Within BEEF-vdW, AlRuO<sub>3</sub> (aluminum ruthenium oxide) [#221] is found to have a lowest zone-centre optic mode frequency (negative when imaginary) of -274.6 1/cm, an index of refraction at 193 nm of 1.473 and a k (193 nm) of 2.061.